Computed values

1. Ir4Ba4B3 (#8): r²SCAN density 9.41 g/cc, cohesive energy of the solid 5.44 eV/atom, electronic density of states at the Fermi level N(E_F) 0.373 per eV per atom
2. ScSn2SbO8 (P2): r²SCAN, averaged at 300 K average hole effective mass 6.30 m_0